Simulation summary

formula & case & theory & remark & result \\
\hline
amorphous In-Ga-Zn-O (In:Ga:Zn = 2:1:3) & O atom (bonded to 2 In and 2 Zn; 2.61 Å from the defect) at an O vacancy holding two H (charge 0; as two H on metals; the missing O was bonded to 3 In and 1 Zn; nearest metals In at 2.0 Å, In at 2.1 Å, Zn at 2.5 Å, In at 2.6 Å and Zn at 3.2 Å) & HSE06 on r2SCAN geometries & such values missed their lab check; a learned potential made the glass; the sign means little, as η is near 1 & ¹⁷O quadrupole coupling C_Q (eQV_zz/h) 3.17 MHz \\
gaseous ScCl2(NEt2) & name: dichloro(diethylamido)scandium & ωB97M-V//ωB97X-D3(BJ) & - & Sc 3d character of the excess-electron orbital in the relaxed anion 59 %; Sc 4s character of the excess-electron orbital in the relaxed anion 27 %; weight of the relaxed anion's excess-electron orbital outside the span of the occupied free-atom shells 14 %; root-mean-square radius of the excess electron's orbital at the optimized anion geometry 1.7 Å \\
gaseous Nb(NtBu) & name: (tert-butylimido)niobium & binary-encounter-Bethe (BEB) theory on G0W0 levels//ωB97X-D3(BJ) & not checked against measurements & maximum total EI cross section 22.1 Å²; electron energy at which the ionization cross section peaks 66 eV \\
amorphous In-Zn oxide (In:Zn = 5:1) & In atom (neighbours O at 2.12, 2.18, 2.19, 2.26, 2.31 and 2.46 Å; nearest metal In at 3.40 Å; 4.68 Å from the defect) at an O vacancy with one H 2.6 Å away (charge 0; as H on metal; the missing O was bonded to 3 In; the metals nearest to the vacant site are In at 2.0 Å, In at 2.1 Å, In at 2.3 Å, Zn at 3.3 Å and Zn at 3.3 Å) & LAK on r2SCAN geometries & not checked against measurements; a learned potential made the glass; it may ionize in a larger cell; the isotropic part lacks core polarization; this form is never the stable one in HSE06 & A_iso(¹¹⁵In) 74.0 MHz; ¹¹⁵In hyperfine interaction along the principal axis of weakest coupling 73.0 MHz; principal value of A(¹¹⁵In) with the second-largest magnitude 73.0 MHz; principal hyperfine parameter A_ii of ¹¹⁵In (largest in magnitude) 76.0 MHz \\